BeGeSb2 (space group I-42d)
functional: r2SCAN+rVV10
electrons per atom (filled shells, Ge 4s): 1.4
band centre from the valence band top (filled shells, Ge 4s): -9.31 eV
electrons per atom (filled shells, Ge 4p): 2.7
band centre from the valence band top (filled shells, Ge 4p): -3.91 eV
electrons per atom (filled shells, Sb 5s): 1.4
band centre from the valence band top (filled shells, Sb 5s): -9.86 eV